{"compound": "TiCo₂NiSi₂", "space_group": "Pmn2₁", "method": "DFT (PBE)", "volume [Å³ per atom]": 12.2}
{"compound": "PbSnS₂", "space_group": "R3̄m", "method": "DFT (PBEsol)", "volume [Å³ per atom]": 24.7}
{"compound": "TiSn2S5Se", "space_group": "P3m1", "system": "+1.5% uniaxial strain along [0001]", "method": "PBE+D3(BJ)", "volume [Å³ per atom]": 21.8}
{"compound": "Pb7C", "space_group": "Amm2", "method": "PBE+SOC", "volume [Å³ per atom]": 34.7}